Calculated properties

Compound & Space group & System & Method & Remark & Result \\
\hline
stannous oxide (SnO) & - & sheet & PBEsol & - & VBM depth below vacuum 5.54 eV \\
ordered Ta$_{0.5}$Nb$_{0.5}$W & Pm & - & WC & - & mean density of states in a window of roughly ±0.4 eV centred on E$_F$ 0.670 states/eV per atom \\
titanium(IV) sulfide (TiS$_2$) & P-3m1 & +1.5% biaxial strain in the (0001) plane & LDA & - & mean Fermi velocity ⟨v$_F$⟩ 3.191 10⁵ m/s; ΔE vs. the undeformed cell 4.133 meV/atom; mean biaxial stress (tension positive) 2.549 GPa \\
Ru3Ni & Immm & on the lattice of Ru3Al & PBE & - & mean density of states in a window of roughly ±0.2 eV centred on E$_F$ 1.243 states/eV per atom; mean Fermi velocity ⟨v$_F$⟩ 3.029 10⁵ m/s \\
WHfSe$_4$ & P-6m2 & - & PBE+D3(BJ) & - & density ρ 8.574 g/cc; average nearest-neighbour interatomic distance 2.606 Å; length of lattice vector a 3.452 Å; lattice parameter c 12.73 Å; avg. NN distance at the Hf site (6 neighbors) 2.642 Å \\
ordered W$_{0.75}$Mo$_{0.25}$Te$_2$ & Imm2 & - & PBE & doubtful & m$_e$* 0.45 m0 \\
TaNbO$_5$ & I4mm & at 4 GPa & PBEsol & - & cell volume per atom 18.3 A^3/atom \\
NiAs-type PtSn & P63/mmc & +2% uniaxial strain along [1-100] & PW91 & - & mean density of states in a window of roughly ±0.2 eV centred on E$_F$ 0.370 states/eV per atom; mean Fermi velocity ⟨v$_F$⟩ 9.722 10⁵ m/s \\
In$_2$GaAlSb$_4$ & Pmm2 & -2% uniaxial strain along [010] & LDA & - & length of lattice vector a 4.443 Å; unit-cell parameter b 8.703 Å; lattice parameter c 6.328 Å; density ρ 5.520 g/cc; average nearest-neighbour interatomic distance 2.673 Å; d$_{min}$(Sb–first shell) 2.629 Å \\
In6PAs4Sb & R3 & +0.5% uniaxial strain along [1-100] & PBE & - & mean strain normal to the load axis -0.146 % \\
SnZnO$_2$ & P2$_1$/m & - & PBE+D3(BJ) & - & ΔH$_f$ -1.22 eV per atom \\
SrCaTi2O6 & P4mm & +1.2% biaxial strain in the (001) plane & MACE-MPA-0 (machine-learned potential) & - & ΔE vs. the undeformed cell 2.899 meV/atom; mean biaxial stress (tension positive) 3.233 GPa \\